First-principles data

crystal & symmetry & case & theory & remark & result \\
\hline
La$_{3}$NSb & P6$_{3}$/mmc, No. 194 & - & r2SCAN meta-GGA & the magnetic order is undecided & maximum on-site magnetic moment 0.05 μB; μ$_{0M}$ 0.05 T; magnitude of the spin polarisation P at the Fermi energy 32 % \\
Cu2HgGeSeS3 & Cm & - & HSE06 hybrid DFT & - & calculated direct band gap 0.94 eV; calculated band gap with SOC 0.93 eV \\
Cu$_{2}$MoNi$_{4}$Pb & I$\bar{4}$m2, No. 119 & - & r2SCAN meta-GGA & - & magnetic moment 0.00 μ_B/atom \\
Ag2GaO3 & C2/m & - & r2SCAN meta-GGA & - & crystallographic density D$_{x}$ 7.26 g/cm3; formation energy with respect to competing phases 50 meV per atom; cohesive energy E$_{c}$ 3.80 eV atom⁻¹ \\
Co5Ga3 & Cmmm & - & r2SCAN meta-GGA & - & rigidity modulus 90 GPa; Young modulus 234 GPa \\
CsNaTa26Bi4 & P4mm & - & r2SCAN+rVV10 & - & crystallographic density D$_{x}$ 14.43 g/cm3; formation energy with respect to competing phases 57 meV per atom; cohesive energy E$_{c}$ 7.16 eV atom⁻¹; electronic DOS g(E$_{F}$) 0.98 per eV per atom \\
yttrium oxytelluride (Y$_{2}$O$_{2}$Te) & Amm2, No. 38 & - & DD-r2SCANH with spin-orbit coupling & - & difference between the lowest direct and fundamental band gaps (E$_{dir}$ − E$_{g}$) in DD-r2SCANH 0.79 eV \\
Ta14Te7Se19 & R3 & - & r2SCAN meta-GGA & - & enthalpy of formation -0.77 eV atom⁻¹ \\
Bi$_{3}$CsHf$_{9}$In$_{2}$ & P$\bar{3}$m1, No. 164 & - & r2SCAN+rVV10 & - & enthalpy of formation -0.27 eV atom⁻¹ \\
AlFe$_{3}$Si$_{2}$ & P4/mmm, No. 123 & - & r2SCAN meta-GGA & - & average volume per atom 10.8 Å³/atom \\
F$_{7}$RhSn & Imma, No. 74 & - & r2SCAN meta-GGA & - & average volume per atom 15.0 Å³/atom \\
Cu$_{2}$Li$_{2}$SiTe$_{4}$ & Pnma, No. 62 & - & HSE06 hybrid DFT & - & calculated direct band gap 1.52 eV \\
Co$_{5}$Eu & Cmcm, No. 63 & - & r2SCAN meta-GGA & - & rigidity modulus 43 GPa; Young modulus 114 GPa \\
selenium(IV) oxide (SeO$_{2}$) & Pmc2$_{1}$, No. 26 & - & an optimally tuned hybrid with spin-orbit coupling & - & calculated E$_{g}$ 5.99 eV \\
HfMg$_{2}$Se$_{8}$Sn$_{2}$ & P4$_{3}$, No. 78 & (001) facet & r2SCAN+rVV10 & may be polar & surface formation energy 0.48 J m-2 \\
Fe2Cr3O12 & C2/c & (001) surface & r2SCAN+U+rVV10 & - & IP 8.20 eV \\